First-principles data

At the LDA on r²SCAN+rVV10 geometries level, a vacancy of O at the 180° domain wall on (10-10) in wurtzite ZnO (the zigzag inversion boundary IDB*, charge 0, one defect per 101 Å² of wall, wall moving held flat) (remark: not checked against measurements) shows a barrier for the wall to step through the defect (easier direction) of 1.508 eV, a barrier for the wall to step through the defect (harder direction) of 1.547 eV, a highest overall climb for the wall to pass the defect (easier direction) of 1.692 eV, a highest overall climb for the wall to pass the defect (harder direction) of 1.693 eV and a barrier for the same area of wall without the defect of 1.590 eV.